Simulation summary

compound; system; functional; remark; Fermi-contact hyperfine coupling a for silicon-29 [MHz]; anisotropic part b of the silicon-29 hyperfine interaction (where A∥ = a + 2b) [MHz]
diamond cubic silicon; Sn-C pair (Sn_Si–C_i), charge +1, spin 1/2, about Cs symmetry, nucleus: Si with 1 C at 1.82 Å and 3 Si at 2.34 to 2.40 Å, 1.82 Å from the atom with the most spin; PBEsol on HSE06 geometries; "sensitive to the k-mesh; rough, as it's sensitive to the k-mesh; the isotropic part lacks core polarization"; 7.14; -1.95